Simulation summary

With HSE06, we obtain for Ti3Pd2PtIn3 (space group P-62m) (+3.6% uniaxial strain along [0001], other dimensions held) a net magnetic moment of 0.31 μB/atom.

With SCAN, we obtain for KCuH3 (space group I4/mmm) (remark: doubtful: it includes the strain energy of another functional's geometry) a formation energy of -0.08 eV/atom.

With r2SCAN+rVV10, we obtain for Mg2HfZrRh2Ga2 (space group P-4m2) (ordered P-4m2 structure with 33% unlike-atom pairs) a density of states within about 0.4 eV of the Fermi level of 0.387 states/eV per atom.

With LDA, we obtain for C12H6Se6 (space group C2/c) (pressure: 4 GPa) a theoretical band gap of 0.40 eV.

With MACE-MPA-0+D3(BJ) (machine-learned potential), we obtain for an ultrathin sheet of ScSb3Se4Te2 (in-plane uniaxial ε = +2%, ⊥ shortest lattice translation) an energy relative to the unstrained cell of 1.911 meV/atom and a uniaxial stress, positive in tension of 1.069 N/m.

With HSE06, we obtain for PdCdIn4 (space group P4/mmm) a theoretical band gap of 0.00 eV.

With r2SCAN+rVV10, we obtain for Pt2VS6 (space group C2/m) (on the lattice of Pt2TaS6) a net magnetic moment of 0.11 μB/atom.

With rMS-RPBEl, we obtain for Ru2IrO6 (space group P-3m1) a volume of 9.6 Å³/atom.

Calculations on Sr2CoGe (space group R3m) (-1% axial strain in the [0001] direction) with PBEsol yield a density of states within about 0.2 eV of the Fermi level of 1.036 states/eV per atom.

With HSE06, we obtain for Nb3P2 (space group P4/mbm) (at the lattice parameters of Nb3B2) a density of states within about 0.2 eV of the Fermi level of 0.437 states/eV per atom.

Calculations on C2H6N4Se2 (space group P2_1/c) (biaxial ε_∥ = +0.5%, (001) plane) with r2SCAN+D3(BJ) yield a hole mass (harmonic mean over directions) of 1.403 m_e.

Calculations on ScTlS2O8 (space group P-3m1) with DD-RSH-CAM yield a theoretical band gap of 8.58 eV.

Calculations on TaCoIr (space group Cmcm) (at the lattice parameters of TaCoNi) with BEEF-vdW yield a density of states within about 0.2 eV of the Fermi level of 0.793 states/eV per atom.

With PBEsol, we obtain for Rb2CuBrCl2I (space group Amm2) (remark: not the ground state) a volume of 34.8 Å³/atom.

With SevenNet-0 (machine-learned potential), we obtain for caesium hexafluorouranate(V) (CsUF6) (space group R-3) a shear modulus (Hill average) of 10.17 GPa, a Young's modulus (Hill average) of 25.49 GPa, an elastic constant C11 of 48.91 GPa, an elastic constant C12 of 16.95 GPa, an elastic constant C13 of 5.97 GPa and an elastic constant C33 of 19.38 GPa.

With PBEsol, we obtain for UAs2O6 (space group P-3m1) (remark: doubtful) a hole mass (harmonic mean over directions) of 1.372 m_e.

With PBEsol, we obtain for PtAgNi2Al4 (space group Amm2) (at the lattice parameters of PtCoNi2Al4) a density of states within about 0.2 eV of the Fermi level of 0.289 states/eV per atom.

Calculations on InCuSSe (space group C2/m) with PBEsol yield a volume of 21.3 Å³/atom.

Calculations on CsGeO6Cl (space group P312) (+1.6% strain along the [11-20] axis, no transverse cell relaxation) with mBEEF (remark: doubtful) yield a hole mass (harmonic mean over directions) of 7.013 m_e.

With r2SCAN, we obtain for YLuN2 (space group P-3m1) (pressure: 16 GPa) a reflectance at 589 nm of 26.14 %, a refractive index at 589 nm of 2.803, a refractive index at 193 nm of 2.439 and an extinction coefficient at 193 nm of 0.925.

With PBEsol, we obtain for Co6Al2BC (space group R-3m) a net magnetic moment of 0.09 μB/atom.

Calculations on Mo2TiS6 (space group P-31m) with LDA yield a volume of 16.6 Å³/atom.

With OFR2, we obtain for Ta4AlGa (space group Cmmm) a volume of 16.9 Å³/atom.

Calculations on ZnHgSeTe (space group Pmm2) with r2SCAN yield a volume of 28.9 Å³/atom.

With LDA, we obtain for MnNiGe (space group P6_3/mmc) a net magnetic moment of 0.79 μB/atom.

With vdW-DF2, we obtain for Cd3PbTe4 (space group Pm-3m) a formation energy of -0.32 eV/atom.

Calculations on Al4Ta3NbO16 (space group C2) with r2SCAN yield a density of 6.843 g/cm³, a mean distance to the nearest neighbour of 1.885 Å, a lattice constant a of 9.179 Å, a lattice constant b of 10.93 Å, a lattice constant c of 6.656 Å and a β of the conventional cell of 133.4 °.

With LDA, we obtain for LiLuNiSi (space group F-43m) a volume of 13.5 Å³/atom.

With r2SCAN, we obtain for Ag2HgSiSe4 (space group Pmn2_1) a volume of 25.8 Å³/atom.

Calculations on InAl2P2Sb (space group Cm) with DD-r2SCANH yield a theoretical smallest direct gap of 1.885 eV.

With HSE06, we obtain for Li2HgGeS3Se (space group P1) (ordered P1 structure with 50% unlike-atom pairs) a theoretical band gap of 2.37 eV.

With PBEsol+DMFT, we obtain for MoFe3B4 (space group Pm) a largest lasting moment of a d shell in the paramagnet of 1.117 μB, a largest instantaneous moment of a d shell of 1.995 μB and a mass enhancement of the quasiparticles of 2.313.